Calculated properties

Compound  Space group  System  Theory  Remark  Calculated electronic band gap [eV]
delafossite CuInO2  R-3m  +1% biaxial strain in the (10-10) plane, other dimensions held  DFT-PBEsol  -  0.25
MoCoAl10  R-3, rhombohedral  under uniaxial strain of -1.5% in the [1-100] direction  DFT (LDA)  -  0.00
CsBi  P2_1/c, monoclinic  applied [001]–[010] shear of +4.5%  PBE+D3(BJ)  doubtful: the cell may not be fully relaxed  0.30
Al3As2Sb  P3m1, trigonal  at the lattice parameters of Ga3As2Sb  PBE0  -  1.99